Formula, Symmetry, Case, Method, Remark, Result
cubic boron nitride, -, "beryllium–oxygen defect pair (Be_B–O_N), charge 0, atom: O with 3 B at 1.60 Å and 1 Be at 1.70 Å, part of the defect", PBEsol ΔSCF on r²SCAN geometries, such values missed their lab check, ΔEB(O 1s) relative to O_N (q = +1) -0.91 eV
α-Si3N4, P31c, "Ti on Si's site, on the 6c site with 4 N neighbours at a mean 1.74 Å", r2SCAN, the spin is unsure, number of unpaired electrons in the -3 charge state 1
gaseous SbH2(vinyl), -, name: dihydrido(vinyl)antimony, binary-encounter-Bethe (BEB) theory on G0W0 levels//ωB97X-D3(BJ), not checked against measurements, Maxwell-averaged electron ionisation rate coefficient ⟨σv⟩ at Te = 2 eV 4.5e-16 m³/s; Maxwell-averaged electron ionisation rate coefficient ⟨σv⟩ at Te = 3 eV 3.3e-15 m³/s; Maxwell-averaged electron ionisation rate coefficient ⟨σv⟩ at Te = 5 eV 1.9e-14 m³/s; Maxwell-averaged electron ionisation rate coefficient ⟨σv⟩ at Te = 10 eV 9e-14 m³/s
bixbyite diindium trioxide, Ia-3, "gallium–vacancy defect pair (Ga_In–V_In), In sites: CN = 6 to O, d_avg = 2.18 Å, and CN = 6 to O, d_avg = 2.19 Å, M = 1 μB (q = -2), 0 μB (q = -3), metastable at q = -2", HISS, one charge is never the lowest (negative U); the host also self-traps holes; such values missed their lab check, classical (Franck-Condon) emission energy for radiative hole capture at charge -3 0.99 eV
H transport along the coincidence interface of Mo(110) with Ru(0001), -, "15:16 coincidence cell, rotation angle 24.7°, Ru strained by 3% and 0.9%", PBEsol, the same calculation in r2SCAN missed its lab check; an idealized interface, activation energy for diffusion along [-111] (including any defect formation energy) 0.55 eV; activation energy for diffusion along [1-12] (including any defect formation energy) 0.55 eV; activation energy in the easiest direction minus the bulk value 0.39 eV; activation energy of the triple product sδD_gb minus that of bulk diffusion (easiest direction) -0.17 eV
"AlN:Be,Hf (25 and 25 cat%, respectively), layered hexagonal structure with the layers fixed flat", -, "σ = 0, single SQS configuration, Al24Be12Hf12N48", r²SCAN+rVV10, the same calculation in HSE06 missed its lab check, computed electronic band gap (counting any defect levels) 0.92 eV
extra Co atom in amorphous SiOₓ with x = 1.5, -, "in charge state +1, mean value across supercells", HSE06 on r²SCAN geometries, not checked against measurements; the glass is a bond-switching model; an electronic state is unsure, "effective migration barrier over 10 Å, measured from the lowest site 1.58 eV"
SiC, P63mc, "wurtzite structure, in shear on (0001) along [1-100], other stresses relaxed", r2SCAN, -, shear component of the Cauchy stress at an imposed shear strain of 1.4% 2.32 GPa; shear component of the Cauchy stress at an imposed shear strain of 3.5% 5.78 GPa; shear component of the Cauchy stress at an imposed shear strain of 7% 11.4 GPa; shear component of the Cauchy stress at an imposed shear strain of 10.5% 16.7 GPa; shear component of the Cauchy stress at an imposed shear strain of 14% 21.6 GPa; shear component of the Cauchy stress at an imposed shear strain of 17.5% 25.9 GPa
a (110) superlattice of perovskite SrTiO3 and SrZrO3, -, "3 and 1 cation planes in turn, stress-free, space group P21, pseudocubic axes a ≤ b", LDA, "the same calculation in r2SCAN+rVV10 missed its lab check; the cell is polar, so this may be a frozen ferroelectric's response; omits the quantum motion that keeps real SrTiO3 non-polar", soft-mode frequency ωs in the a direction 87 cm^-1; soft-mode frequency along the b axis 131 cm^-1; ω_soft (E ∥ c) 138 cm^-1; relative contribution of the soft mode to the lattice dielectric constant along a 0.13; fraction of the b-axis ionic permittivity due to the soft mode 0.15; fraction of the c-axis ionic permittivity due to the soft mode 0.20
"HBr* on TiSi2(131) (C54 phase, Si/Ti termination, cell with a < b < c)", -, -, RPBE//rev-vdW-DF2, "the same calculation in rev-vdW-DF2 missed its lab check on binding energies; some starts fell apart, so it may be short-lived", Gibbs adsorption energy within the harmonic approximation at 200 °C and 10 Pa 0.78 eV; Gibbs adsorption energy within the harmonic approximation at 300 °C and 10 Pa 0.99 eV; Gibbs adsorption energy within the harmonic approximation at 400 °C and 10 Pa 1.19 eV
hafnium(IV) oxide, -, "struck O lattice atom, 192-atom baddeleyite supercell (monoclinic, a < b < c, β = 99°) at 0 K, recoiling atom bonded to 3 Hf, launched along [-0.48 0.21 1] 46° away from a bonded-neighbour direction, passing the O atom 2.5 Å ahead at 1.1 Å, one trajectory, recoil energy 88.7 eV", PBEsol on r²SCAN geometries, not checked against measurements; the pseudopotentials are a few % off in the closest collision, "highest potential energy of any trajectory frame, referenced to the ideal crystal 60.48 eV"
a-InGaO (In:Ga = 1:2), -, "O atom (of a hydroxyl; neighbours Ga at 1.94 Å (which has 4 O), Ga at 2.04 Å (6 O), In at 2.46 Å (3 O); H at 0.982 Å; 0.98 Å from the defect) at interstitial H (charge -1; as a hydroxyl; nearest metals Ga at 2.5 Å, Ga at 2.6 Å, In at 2.9 Å, In at 3.1 Å and Ga at 3.3 Å)", LAK on r²SCAN geometries, "such values missed their lab check; a learned potential made the glass; it may ionize in a larger cell; metals trap two of the electrons, and in HSE06 such forms are almost never as stable as charge +1; the sign means little, as η is near 1", ¹⁷O quadrupolar coupling constant C_Q -5.41 MHz; quadrupole asymmetry parameter η 0.85